First-principles data

Compound; Space group; Case; observed; Method; Remark; Result
(010) Ba2Ge surface; Pnma, #62; d_slab = 5.5 Å; -; GGA-PBE; -; surface formation energy 0.28 J/m^2
Pd2Si (dipalladium silicide); Fm-3m, #225; Au dopant on a Pd site, 1/16 substitution; -; revTPSS; -; energy of substitution 1.17 eV
(11-20) ordered ZnS0.5Te0.5 surface; P3m1, #156; d_slab = 6.1 Å; -; LDA; doubtful: it includes the strain energy of another functional's geometry; surface formation energy 0.37 J/m^2
Zr (zirconium); -; slab cut parallel to the (10-11) plane, ca. 10 Å thick, outermost zirconium exchanged for yttrium; -; revPBE; -; calculated E_gap 0.00 eV
In2GaAs2Sb; Imm2; (010) surface, 6.4 Å film; -; GGA-PBEsol; -; ionisation energy 4.52 eV
Hf2Zr2Si3GeO16; P-4m2, #115; -; -; SevenNet-0 (machine-learned potential); -; average volume per atom 11.4 Å³/atom
(111) fcc aluminium surface; -; d_slab = 11.6 Å; Al (fcc, Fm-3m): mean surface energy = 1.14 J/m²; GGA-PBEsol; -; surface formation energy 0.98 J/m^2
SrCa5Nb2O8; I4/mmm, #139; -; -; GGA-PBE; doubtful: it includes the strain energy of another functional's geometry; excess enthalpy over a mechanical mixture of Pm-3m Ca3NbO4 and Pm-3m Sr3NbO4 12.05 meV atom⁻¹
RbAlHf2S6; P4/mmm; -; -; SevenNet-l3i5+D3(BJ) (machine-learned potential); -; bulk modulus B 68 GPa
K3AuGe4; Pmmn, #59; neutral Ge vacancy (site 2 of 2), 32 atoms per supercell; -; HSE06@PBE; -; calculated ε(lowest unoccupied) − ε(highest occupied) 0.707 eV
CrI2; Cmc21; sheet, 1 layer; -; r2SCAN+rVV10; -; calculated E_gap 0.51 eV
PdNiGaAl; P4mm, #99; -; -; PET-OMat-S (machine-learned potential); -; heat of formation -0.60 eV per atom